Computed values

Calculations on ordered LaMg₀.₅Zn₁.₅Ga₂ (P4̄m2, No. 115) with DFT-r2SCAN yield a K0 of 72 GPa.

Calculations on GdRuGa₃ (Pm3̄m, No. 221) with DFT-r2SCAN yield a K0 of 118 GPa.

With DFT-r2SCAN, we obtain for BiCu₃Se₄ (I4̄2m, No. 121) a K0 of 64 GPa.

Calculations on La₂PdSi (Amm2, No. 38) with DFT-r2SCAN yield a K0 of 58 GPa.